The (100) facet of monoclinic In2Tl2PtPd3Ba2 (No. 6) was studied in RPBE (remark: on the PdIn side of (100), C next to Pt, O to Ba and Tl), where its final-state energy E_FS for CO2 dissociation (adjacent fragments, RPBE) equals -0.86 eV.
The (11-20) surface of Cu2Ga (R3m) was studied in RPBE (remark: on the Cu2Ga side of (11−20), C next to Cu, O to Cu and Ga), where its final-state energy E_FS for CO2 dissociation (adjacent fragments, RPBE) equals 0.63 eV.
The (001) surface of NaNi34Zn23GaGe5 (Cmmm) was studied in RPBE (remark: on the NaNi4Zn2Ge side of (001), C next to Ni, O to Na, Ni and Zn), where its final-state energy E_FS for CO2 dissociation (adjacent fragments, RPBE) equals -0.14 eV.